compound; symmetry; case; theory; remark; result
Mg2ZnO3; P-3m1; -1.5% uniaxial strain along [0001], other dimensions held; DFT (PBEsol); -; "energy relative to the unstrained cell 2.416 meV/atom; uniaxial stress, positive in tension -5.060 GPa"
rhombohedral AlGaAsSb; R3m, #160; uniaxial strain ε = +1.5% along [0001]; PBE+D3; -; theoretical smallest direct gap 0.339 eV
wurtzite Si₀.₅Ge₀.₅; -; uniaxial strain ε = +1.2% along [112̄0]; PBE0; doubtful: the step to a band edge, which was taken from another method's bands, may not hold here; theoretical smallest direct gap 1.643 eV
CdMgSSe; P3m1; +1.5% biaxial strain in the (11-20) plane; MACE-MPA-0 (machine-learned potential); -; "energy relative to the unstrained cell 2.593 meV/atom; mean in-plane stress, positive in tension 1.054 GPa"